| Compound | Symmetry | Method | Remark | Magnetic moment [μB/atom] |
|---|---|---|---|---|
| Ac2PtSi3 | P6/mmm, no. 191 | r2SCAN | - | 0.00 |
| GdCoC4 | Cmmm, no. 65 | r2SCAN | the magnetic order is undecided | 1.17 |
| CsCdAs | P6_3/mmc, no. 194 | r²SCAN+rVV10 | - | 0.00 |
| V3Os5Si | P-6, no. 174 | r2SCAN | - | 0.08 |
| Na2Mg(CO3)2 | R-3, no. 148 | r2SCAN | - | 0.00 |
| RbLiWO4 | I-4 | HSE06 | - | 0.00 |
| KNaF2 | Pnma | r2SCAN | - | 0.00 |
| TiSnF8 | Cmmm, no. 65 | r²SCAN+rVV10 | - | 0.00 |
| OH2Br2 | P2_1, no. 4 | optB86b-vdW | - | 0.00 |
| Mn2Co5P | P4/mmm | r2SCAN | - | 1.88 |
| NiFe(PO4)F | C2/c, no. 15 | PBE+U | - | 0.00 |
| AlCr2VO6 | R3, no. 146 | r²SCAN+rVV10 | - | 0.20 |
| NiCo2O3 | P-3m1, no. 164 | r²SCAN+U | - | 0.00 |
| D023-ZrGa3 | - | PBE | - | 0.00 |
| Ag6Al2Si2O9 | P-1, no. 2 | r2SCAN | - | 0.00 |
| Li2Mn2(SO4)3 | Fmm2, no. 42 | r²SCAN+U | - | 0.00 |